DFT results

When GaIr2Ti [Fm-3m] is calculated with rev-vdW-DF2, the E_f is -0.67 eV atom⁻¹.